First-principles data

| crystal | symmetry | case | functional | remark | result |
|---|---|---|---|---|---|
| orthorhombic Zn₂GaNO₂ | No. 36 | - | PBEsol | - | electron effective mass 0.15 m0 |
| hexagonal TaNi₃ | No. 194 | - | HSE06 | - | density of states N(E) averaged over approximately EF ± 0.2 eV 0.356 states/eV per atom |
| monoclinic B₄NP₂As | No. 8 | - | PBEsol | - | θD from elastic constants 830.5 K |
| Ti2RuRh | Fm-3m | neutral Ti vacancy, 32-atom cell | LDA | doubtful | density of states N(E) averaged over approximately EF ± 0.4 eV 0.834 states/eV per atom |
| tetragonal MgZn₂O₃ | No. 119 | neutral magnesium-site vacancy (V(Mg)), supercell size: 30 atoms, reference: pure elements | SevenNet-0 (machine-learned potential) | - | defect formation energy 7.93 eV |
| tetragonal KBe₄As₃ | No. 123 | - | HSE12s | - | computed largest Eg near the Fermi energy 0.997 eV; computed HOMO-LUMO energy gap ΔEHL 0.997 eV |
| Mg2Zn3S4Se | Cm | - | HSE06 | - | computed largest Eg near the Fermi energy 3.281 eV; computed HOMO-LUMO energy gap ΔEHL 3.281 eV |
| monoclinic CsLiCd₃O₄ | No. 8 | (010) slab, 7.5 Å slab | LDA | - | ionization potential 4.92 eV |
| orthorhombic Ni₃Ge | No. 59 | - | PBEsol | - | computed energy gap 0.00 eV |
| rhombohedral HfS₂ (hafnium disulphide) | No. 166 | isolated sheet, 1-layer | LDA | - | harmonic mean of the directional hole effective masses 0.237 m0 |
| Ti6PtSn2 | P-62m | Pb substituting for Sn, 1 in 6 | SCAN | - | density of states N(E) averaged over approximately EF ± 0.4 eV 1.008 states/eV per atom |
| rhombohedral YTa₂Ni₉ | No. 166 | neutral tantalum-site vacancy (V(Ta)), supercell size: 36 atoms, reference: pure elements | PET-OMat-S (machine-learned potential) | - | defect formation energy 2.42 eV |
| orthorhombic Ti₃GeC | No. 63 | (110) slab, 9.1 Å slab | vdW-DF2 | - | density of states N(E) averaged over approximately EF ± 0.2 eV 0.877 states/eV per atom |
| cubic Y₃InN | No. 221 | - | LDA | - | density of states N(E) averaged over approximately EF ± 0.4 eV 0.407 states/eV per atom |
| NiNb2S4TeSe | P-1 | - | rVV10 | - | G_VRH 18.74 GPa; isotropic Young's modulus in the Voigt–Reuss–Hill (VRH) scheme 48.55 GPa; highest phonon frequency at q = 0 for the cell used in the calculation 360.3 cm^-1; NiNb₂S₄Se₂–NiNb₂S₄Te₂ mixing energy (C2/m endmembers as reference) -0.273 meV/atom; ν (Hill average) 0.295 |
| iron metagermanate clinopyroxene | No. 15 | - | EV93 | - | largest atomic spin magnetic moment 3.643 μ_B |
| Ba3Sc4O9 | R-3m | Rb substituting for Ba (9-fold site), 8.33% Rb | PBEsol | doubtful: the moment doesn't fit the electron count, so bands are partly filled on this k-mesh | total spin moment ms of the cell 0.654 μ_B; largest atomic spin magnetic moment 0.032 μ_B |
| tetragonal HfCo₄Ge₆ | No. 121 | (100) slab, 9.2 Å slab | r²SCAN+rVV10 | doubtful: it includes the strain energy of another functional's geometry | surface energy per unit area 2.01 J m⁻² |
| tetragonal AuAg₄ | No. 139 | (110) slab, 8.1 Å slab | MS0 | doubtful | density of states N(E) averaged over approximately EF ± 0.2 eV 0.305 states/eV per atom |
| Zr3TiRh4 | P4/mmm | (110) surface, 6.6 Å film | HSE06 | - | computed energy gap 0.00 eV |
| tetragonal Hf₄Fe | No. 87 | (100) slab, 3.8 Å slab | PBEsol | - | density of states N(E) averaged over approximately EF ± 0.2 eV 1.002 states/eV per atom; largest atomic spin magnetic moment 0.000 μ_B |
| ScCoGe | - | (101̄0)-cut slab, film thickness ~11 Å, plane indexed on the ordered lattice, Hf replacing the outermost Sc atoms | HSE06 | doubtful | total magnetic moment per atom 0.42 μB/atom |
| Pb₂RuBiO₆ | - | (001)-cut slab, film thickness ~8 Å, plane indexed on the ordered lattice, Sr replacing the outermost Pb atoms | HSE06 | - | computed energy gap 1.76 eV |
| trigonal Zr₃Fe₃NiGe₂ | No. 157 | - | PBEsol | doubtful: it relaxed to a cell whose proportions differ from the given one's by over 8% | density of states N(E) averaged over approximately EF ± 0.4 eV 0.891 states/eV per atom; spin polarization near the Fermi level -17.38 %; largest atomic spin magnetic moment 0.420 μ_B |